DFT results

At the DFT-PBEsol level, Br substituting for F (3-fold site) in Cd2KF5 (Immm) (1 in every 20 substituted) shows a substitution energy of 2.6 eV.
According to PET-OMat-S (machine-learned potential), Ga substituting for Sb (4-fold site) in Cu4PdSr2Sb3 (C222) (1 in every 9 substituted) has a substitution energy of 0.6 eV.
At the r2SCAN+rVV10 level, Ti substituting for vanadium in CoV3Ta2 (R-3m) (1 in every 12 substituted) shows a substitution energy of 0.2 eV.
At the r2SCAN+SOC level, Sb substituting for Bi in BiSc2LaO6 (Pmm2) (1 in every 4 substituted) (remark: doubtful: it includes the strain energy of another functional's geometry) shows a substitution energy of -0.6 eV.
According to SG4, W substituting for Hf (6-fold site) in Co4Hf3Ge4 (C2/m) (1 in every 9 substituted) (remark: doubtful: it includes the strain energy of another functional's geometry) has a substitution energy of 2.7 eV.
According to optB88-vdW, As substituting for Te (3-fold site) in tellurobismuthite (Bi2Te3) (1 in every 21 substituted) has a substitution energy of 1.1 eV.
According to DFT-PBEsol, As substituting for N (next to 1 Ge and 3 Si) in SnGe2Si3N8 (R-3m) (1 in 16) has a substitution energy of 4.2 eV.
At the DFT-HSE06 level, Pb substituting for Sr (site 2 of 2) in Sr2GeS4 (P2_1/m) (1 in every 8 substituted) (remark: doubtful: it includes the strain energy of another functional's geometry) shows a substitution energy of 3.7 eV.
According to mBEEF, Co substituting for Ir (4-fold site) in Mg2Ir5AlB2 (P4/mbm) (1 in 20) (remark: doubtful: it includes the strain energy of another functional's geometry) has a substitution energy of 0.3 eV.
According to r2SCAN+rVV10, Zn substituting for Pb in rock-salt PbTe (1 in every 16 substituted) has a substitution energy of 0.7 eV.
According to optPBE-vdW, Zn substituting for Mn (4-fold site) in Mn5NiS8 (I-4m2) (1 in 10) (remark: doubtful: it includes the strain energy of another functional's geometry) has a substitution energy of -0.2 eV.
At the PET-MAD-S 1.6 (machine-learned potential) level, Hf substituting for Zr in SnNiPdZr (F-43m) (1 in every 8 substituted) shows a substitution energy of 0.1 eV.
According to PET-OMat-S (machine-learned potential), Rh substituting for Au in Au (Im-3m) (1 in 32) has a substitution energy of 0.6 eV.
According to r2SCAN+D3(BJ), P substituting for Se (site 2 of 4) in Ta7Se12 (C2/m) (1 in 24) has a substitution energy of 0.4 eV.
At the DFT-r2SCAN level, Ta substituting for Zr in Zr2Ti3VC6 (P4/mmm) (1 in 8) shows a substitution energy of -0.4 eV.
According to BEEF-vdW, Si substituting for Al in Al2ZrSc9 (P4/mmm) (1 in every 4 substituted) has a substitution energy of -0.3 eV.
According to PET-OMAD-S (machine-learned potential), Mg substituting for Ag (4-fold site) in Sr2Ag3InBi4 (C222) (1 in 9) has a substitution energy of -0.4 eV.
At the DFT-r2SCAN level, Ge substituting for Pb (site 4 of 4) in Pb4Sn2S3Se3 (P1) (1 in 8) shows a substitution energy of 1.1 eV.
According to DFT-PBEsol, Ge substituting for As (next to 3 Al and 1 In) in Al2In2AsSb3 (Cm) (1 in every 6 substituted) (remark: doubtful) has a substitution energy of 0.8 eV.
At the DFT-r2SCAN level, Y substituting for La (next to 2 As, 1 Sb and 3 Te) in La6Sb2AsTe3 (P-1) (1 in every 18 substituted) shows a substitution energy of 0.5 eV.
According to r2SCAN+rVV10, Ag substituting for Zn in hexagonal ZnSe (1 in every 18 substituted) has a substitution energy of 2.2 eV.
According to DFT-HSE06, As substituting for Ge in ScGe (C2/c) (1 in 14) (remark: doubtful: it includes the strain energy of another functional's geometry) has a substitution energy of -0.5 eV.
According to PET-MAD-S 1.6 (machine-learned potential), V substituting for Ti (6-fold site) in Ti3NiGe2Si2 (Pm) (1 in 12) has a substitution energy of 0.6 eV.
At the DFT-r2SCAN level, Cr substituting for Al (6-fold site) in delta-Ni2Al3 (P-3m1) (1 in every 18 substituted) shows a substitution energy of 2.1 eV.